Simulation summary

formula, space group, case, method, remark, formation energy E_f [eV]
BaIrRhSi2, I-4m2, "neutral Ir(Si) defect, relative to the pure elements, supercell of 25 atoms", vdW-DF-cx, doubtful: it includes the strain energy of another functional's geometry, 2.7
Ti2TaNbC4, Pmmm, "neutral C vacancy (next to 2 Nb, 2 Ta and 2 Ti), 32-atom cell, from the pure elements", PBEsol, -, 0.6
Sc2CF2, -, "neutral Sc vacancy in a sheet, 35-atom cell, from the pure elements", PBEsol, -, 7.4
ZrRu2Si2, I4/mmm, "neutral V(Si) defect, relative to the pure elements, supercell of 25 atoms", optB88-vdW, doubtful: it includes the strain energy of another functional's geometry, 2.5